compound & space group & experiment & theory & remark & E$_f$ [eV atom⁻¹] \\
\hline
orthorhombic Zn$_4$BeS$_4$Se & Imm2 & - & optPBE-vdW & - & -0.9 \\
monoclinic PbCu$_2$O$_2$ & C2/c & - & DFT-r2SCAN & - & -0.8 \\
hexagonal Nb$_3$Ti$_2$N$_5$ & P$\bar{6}$m2 & - & DFT-HSE06 & doubtful: it includes the strain energy of another functional's geometry & -1.4 \\
stannite-type SnCdCu$_2$Se$_4$ & - & - & DFT-r2SCAN & - & -0.5 \\
rhombohedral Zn$_3$Hg$_2$Se$_4$Te & R3m & - & DFT-r2SCAN & - & -0.5 \\
FeB-type LaSi & Pnma & formation enthalpy = -130 kJ/mol (298 K) & DFT-r2SCAN & - & -0.8 \\
orthorhombic BAl$_3$N$_3$P & Amm2 & - & PBEsol+D3(BJ) & doubtful: it includes the strain energy of another functional's geometry & -1.0 \\
orthorhombic PdPtZr$_2$ & Cmmm & - & optB88-vdW & doubtful: it includes the strain energy of another functional's geometry & -0.8 \\